Crystal	Case	Functional	Remark	Result
reaction Rh(acac)(cod)* → Rh(CH3C(O)CHC(CH2)O)(cod)* + H* on Rh(211) precovered with 7.3 CO per nm²	1.78 nm² cell, acac: acetylacetonate, cod: 1,5-cyclooctadiene	optB88-vdW//rev-vdW-DF2	the same calculation in rev-vdW-DF2 missed its lab check on clean surfaces' barriers; the barrier may be too high, as the path starts above the reactants' lowest state	activation energy from the adsorbed reactant 0.94 eV; E_TS relative to the gas-phase reactant -1.28 eV; coverage-induced shift of the transition-state energy from its clean-surface value, both relative to the gas phase 1.68 eV
HCOOH* dissociation to HCOO* + H* on (CH3)3CN/Mo(321) with 3.0 (CH3)3CN species/nm²	1.67 nm² cell	rev-vdW-DF2	this method missed its lab check on clean surfaces' barriers; the layer rearranges into a lower form than its reference; the layer has a lower arrangement that the search missed; counts from the reactant's rearranged layer; the search may have missed a lower arrangement of the layer	activation energy from the adsorbed reactant 0.43 eV